{"formula": "isolated Mn atom adsorbed on 1L-MoS2 at +3% biaxial strain", "xc": "transition-state theory on r2SCAN+rVV10", "remark": "this method missed its lab check on barriers; may depend on the cell and k-mesh; assumes that the spin changes freely along the path; functionals disagree on its spin", "hop frequency per pathway in the easiest direction at 25 °C [s⁻¹]": 8.9e+07, "hop frequency per pathway in the easiest direction at 100 °C [s⁻¹]": 7.2e+08, "hop frequency per pathway in the easiest direction at 250 °C [s⁻¹]": 7.8e+09, "hop frequency per pathway in the easiest direction at 400 °C [s⁻¹]": 2.9e+10}
{"formula": "Bi monomer on Pt(111)", "xc": "transition-state theory on r2SCAN+rVV10", "remark": "this method missed its lab check on barriers; the program warned about an electronic state", "hop frequency per pathway in the easiest direction at 25 °C [s⁻¹]": 1.8e+08, "hop frequency per pathway in the easiest direction at 100 °C [s⁻¹]": 1.1e+09, "hop frequency per pathway in the easiest direction at 250 °C [s⁻¹]": 9.3e+09, "hop frequency per pathway in the easiest direction at 400 °C [s⁻¹]": 3e+10}
{"formula": "Zn_1 on monolayer WS2", "xc": "transition-state theory on rev-vdW-DF2 with r2SCAN+rVV10's prefactor", "remark": "the same calculation in r2SCAN+rVV10 missed its lab check on barriers; only a scale, as the barrier is under 3 kT", "hop frequency per pathway in the easiest direction at 25 °C [s⁻¹]": 4.4e+11, "hop frequency per pathway in the easiest direction at 100 °C [s⁻¹]": 4.7e+11, "hop frequency per pathway in the easiest direction at 250 °C [s⁻¹]": 5.1e+11, "hop frequency per pathway in the easiest direction at 400 °C [s⁻¹]": 5.3e+11}
{"formula": "single Ti adatom on 3% biaxially tensile-strained Co(0001)", "xc": "transition-state theory on RPBE", "remark": "not checked against measurements", "hop frequency per pathway in the easiest direction at 25 °C [s⁻¹]": 1.5e+09, "hop frequency per pathway in the easiest direction at 100 °C [s⁻¹]": 7.4e+09, "hop frequency per pathway in the easiest direction at 250 °C [s⁻¹]": 4.5e+10, "hop frequency per pathway in the easiest direction at 400 °C [s⁻¹]": 1.2e+11}
{"formula": "Pt₁ on bare wurtzite ZnO(10-10)", "xc": "transition-state theory on HSE06//r2SCAN+rVV10 with r2SCAN+rVV10's prefactor", "remark": "the same calculation in r2SCAN+rVV10 missed its lab check on barriers; the adatom is metastable, as it's lower once it enters or rearranges the surface", "hop frequency per pathway in the easiest direction at 25 °C [s⁻¹]": 0.072, "hop frequency per pathway in the easiest direction at 100 °C [s⁻¹]": 31, "hop frequency per pathway in the easiest direction at 250 °C [s⁻¹]": 31000, "hop frequency per pathway in the easiest direction at 400 °C [s⁻¹]": 1.4e+06}
{"formula": "adsorbed Mg monomer on ML 1T-PtSe2", "xc": "transition-state theory on PBEsol with r2SCAN+rVV10's prefactor", "remark": "the same calculation in r2SCAN+rVV10 missed its lab check on barriers", "hop frequency per pathway in the easiest direction at 25 °C [s⁻¹]": 2.5e+08, "hop frequency per pathway in the easiest direction at 100 °C [s⁻¹]": 1.9e+09, "hop frequency per pathway in the easiest direction at 250 °C [s⁻¹]": 2e+10, "hop frequency per pathway in the easiest direction at 400 °C [s⁻¹]": 7.3e+10}
{"formula": "a single Ta adatom on Cu(100) under 3% of biaxial tension", "xc": "transition-state theory on PBEsol with r2SCAN+rVV10's prefactor", "remark": "not checked against measurements; the adatom is metastable, as it's lower once it enters or rearranges the surface; functionals disagree on its spin", "hop frequency per pathway in the easiest direction at 25 °C [s⁻¹]": 0.031, "hop frequency per pathway in the easiest direction at 100 °C [s⁻¹]": 19, "hop frequency per pathway in the easiest direction at 250 °C [s⁻¹]": 29000, "hop frequency per pathway in the easiest direction at 400 °C [s⁻¹]": 1.7e+06}
{"formula": "Y monomer on Ni(111)", "xc": "transition-state theory on RPBE", "remark": "the same calculation in r2SCAN+rVV10 missed its lab check on barriers; only a scale, as the barrier is under 3 kT", "hop frequency per pathway in the easiest direction at 25 °C [s⁻¹]": 1.2e+11, "hop frequency per pathway in the easiest direction at 100 °C [s⁻¹]": 1.9e+11, "hop frequency per pathway in the easiest direction at 250 °C [s⁻¹]": 3.4e+11, "hop frequency per pathway in the easiest direction at 400 °C [s⁻¹]": 4.6e+11}
{"formula": "S monomer on Hf(0001)", "xc": "transition-state theory on r2SCAN+rVV10 with PBEsol's prefactor", "remark": "this method missed its lab check on barriers; the slab's magnetism may be an artefact", "hop frequency per pathway in the easiest direction at 25 °C [s⁻¹]": 3.4e+07, "hop frequency per pathway in the easiest direction at 100 °C [s⁻¹]": 3.5e+08, "hop frequency per pathway in the easiest direction at 250 °C [s⁻¹]": 5e+09, "hop frequency per pathway in the easiest direction at 400 °C [s⁻¹]": 2.2e+10}
{"formula": "a single H adatom on bare NiSi(010), in the setting Pnma, whose b is the shortest axis", "xc": "transition-state theory on r2SCAN+rVV10", "remark": "this method missed its lab check on barriers; probably depends on the cell's size; the thin slab distorts; the surface is metastable, as it has a lower form", "hop frequency per pathway in the easiest direction at 25 °C [s⁻¹]": 35, "hop frequency per pathway in the easiest direction at 100 °C [s⁻¹]": 7300, "hop frequency per pathway in the easiest direction at 250 °C [s⁻¹]": 3.3e+06, "hop frequency per pathway in the easiest direction at 400 °C [s⁻¹]": 9.9e+07}
{"formula": "Pb monomer on Nb(110)", "xc": "transition-state theory on RPBE with r2SCAN+rVV10's prefactor", "remark": "the same calculation in r2SCAN+rVV10 missed its lab check on barriers; only a scale, as the barrier is under 3 kT", "hop frequency per pathway in the easiest direction at 400 °C [s⁻¹]": 6.5e+10}
{"formula": "single gold adatom on molybdenum (110) subjected to 1.5% in-plane biaxial compression", "xc": "transition-state theory on r2SCAN+rVV10", "remark": "not checked against measurements", "hop frequency per pathway in the easiest direction at 25 °C [s⁻¹]": 4.9e+07, "hop frequency per pathway in the easiest direction at 100 °C [s⁻¹]": 3.2e+08, "hop frequency per pathway in the easiest direction at 250 °C [s⁻¹]": 2.7e+09, "hop frequency per pathway in the easiest direction at 400 °C [s⁻¹]": 8.9e+09}
{"formula": "Cr monomer on Fe(100)", "xc": "transition-state theory on r2SCAN+rVV10 with RPBE's prefactor", "remark": "this method missed its lab check on barriers; functionals disagree on its spin", "hop frequency per pathway in the easiest direction at 25 °C [s⁻¹]": 4800, "hop frequency per pathway in the easiest direction at 100 °C [s⁻¹]": 260000, "hop frequency per pathway in the easiest direction at 250 °C [s⁻¹]": 2.4e+07, "hop frequency per pathway in the easiest direction at 400 °C [s⁻¹]": 3e+08}
{"formula": "single platinum adatom on aluminum (111) subjected to 3% in-plane biaxial compression", "xc": "transition-state theory on RPBE with r2SCAN+rVV10's prefactor", "remark": "not checked against measurements", "hop frequency per pathway in the easiest direction at 25 °C [s⁻¹]": 3.2e+10, "hop frequency per pathway in the easiest direction at 100 °C [s⁻¹]": 7.7e+10}
{"formula": "Fe monomer on Rh(110)", "xc": "transition-state theory on RPBE with PBEsol's prefactor", "remark": "the same calculation in r2SCAN+rVV10 missed its lab check on barriers", "hop frequency per pathway in the easiest direction at 25 °C [s⁻¹]": 310000, "hop frequency per pathway in the easiest direction at 100 °C [s⁻¹]": 7.6e+06, "hop frequency per pathway in the easiest direction at 250 °C [s⁻¹]": 2.9e+08, "hop frequency per pathway in the easiest direction at 400 °C [s⁻¹]": 2.2e+09}
{"formula": "Cr monomer on Ti(0001)", "xc": "transition-state theory on RPBE with PBEsol's prefactor", "remark": "the same calculation in r2SCAN+rVV10 missed its lab check on barriers; the search for paths was incomplete; only a scale, as the barrier is under 3 kT", "hop frequency per pathway in the easiest direction at 25 °C [s⁻¹]": 1.4e+12, "hop frequency per pathway in the easiest direction at 100 °C [s⁻¹]": 1.5e+12, "hop frequency per pathway in the easiest direction at 250 °C [s⁻¹]": 1.6e+12, "hop frequency per pathway in the easiest direction at 400 °C [s⁻¹]": 1.7e+12}
{"formula": "a single Os adatom on Au(100)", "xc": "transition-state theory on PBEsol with r2SCAN+rVV10's prefactor", "remark": "the same calculation in r2SCAN+rVV10 missed its lab check on barriers; the adatom is metastable, as it's lower once it enters or rearranges the surface", "hop frequency per pathway in the easiest direction at 25 °C [s⁻¹]": 1.1e-16, "hop frequency per pathway in the easiest direction at 100 °C [s⁻¹]": 5.8e-11, "hop frequency per pathway in the easiest direction at 250 °C [s⁻¹]": 0.00020, "hop frequency per pathway in the easiest direction at 400 °C [s⁻¹]": 0.85}
{"formula": "a single Co adatom on one layer of pseudomorphic Cu on Ir(111)", "xc": "transition-state theory on r2SCAN+rVV10", "remark": "not checked against measurements; the added element's arrangement is assumed; only a scale, as the barrier is under 3 kT", "hop frequency per pathway in the easiest direction at 100 °C [s⁻¹]": 1.9e+11, "hop frequency per pathway in the easiest direction at 250 °C [s⁻¹]": 4e+11, "hop frequency per pathway in the easiest direction at 400 °C [s⁻¹]": 6.1e+11}
{"formula": "single W atom adsorbed on a pseudomorphic Cu bilayer on Ru(0001)", "xc": "transition-state theory on RPBE", "remark": "not checked against measurements; the adatom is metastable, as it's lower once it enters or rearranges the surface; it's partly embedded in the top layer; functionals disagree on its spin; the added element's arrangement is assumed; the prefactor is assumed, and may be tenfold off", "hop frequency per pathway in the easiest direction at 25 °C [s⁻¹]": 3.9e+10, "hop frequency per pathway in the easiest direction at 100 °C [s⁻¹]": 1.4e+11}
{"formula": "Pt monomer on Zn(0001)", "xc": "transition-state theory on PBEsol", "remark": "the same calculation in r2SCAN+rVV10 missed its lab check on barriers; the adatom is metastable, as it's lower once it enters or rearranges the surface; the prefactor is assumed, and may be tenfold off; only a scale, as the barrier is under 3 kT", "hop frequency per pathway in the easiest direction at 25 °C [s⁻¹]": 2.2e+12, "hop frequency per pathway in the easiest direction at 100 °C [s⁻¹]": 3.4e+12, "hop frequency per pathway in the easiest direction at 250 °C [s⁻¹]": 6e+12, "hop frequency per pathway in the easiest direction at 400 °C [s⁻¹]": 8.8e+12}
{"formula": "a single Ru adatom on Ta(110) with Mn in a quarter of its top layer", "xc": "transition-state theory on RPBE with PBEsol's prefactor", "remark": "not checked against measurements; the clean slab's structure differs between functionals; the added element's arrangement is assumed", "hop frequency per pathway in the easiest direction at 25 °C [s⁻¹]": 1.3, "hop frequency per pathway in the easiest direction at 100 °C [s⁻¹]": 400, "hop frequency per pathway in the easiest direction at 250 °C [s⁻¹]": 270000, "hop frequency per pathway in the easiest direction at 400 °C [s⁻¹]": 1e+07}
{"formula": "one adsorbed Ta atom on the bare (100) surface of ZrN", "xc": "transition-state theory on RPBE with r2SCAN+rVV10's prefactor", "remark": "the same calculation in r2SCAN+rVV10 missed its lab check on barriers; the program warned about an electronic state", "hop frequency per pathway in the easiest direction at 25 °C [s⁻¹]": 1e-05, "hop frequency per pathway in the easiest direction at 100 °C [s⁻¹]": 0.030, "hop frequency per pathway in the easiest direction at 250 °C [s⁻¹]": 280, "hop frequency per pathway in the easiest direction at 400 °C [s⁻¹]": 44000}
{"formula": "Ta monomer on Mg(0001)", "xc": "transition-state theory on r2SCAN+rVV10", "remark": "this method missed its lab check on barriers; only a scale, as the barrier is under 3 kT", "hop frequency per pathway in the easiest direction at 25 °C [s⁻¹]": 1.5e+11, "hop frequency per pathway in the easiest direction at 100 °C [s⁻¹]": 2.3e+11, "hop frequency per pathway in the easiest direction at 250 °C [s⁻¹]": 3.8e+11, "hop frequency per pathway in the easiest direction at 400 °C [s⁻¹]": 5e+11}
{"formula": "Pt monomer on Ag(100)", "xc": "transition-state theory on r2SCAN+rVV10", "remark": "this method missed its lab check on barriers", "hop frequency per pathway in the easiest direction at 25 °C [s⁻¹]": 2.8e-07, "hop frequency per pathway in the easiest direction at 100 °C [s⁻¹]": 0.0018, "hop frequency per pathway in the easiest direction at 250 °C [s⁻¹]": 39, "hop frequency per pathway in the easiest direction at 400 °C [s⁻¹]": 9900}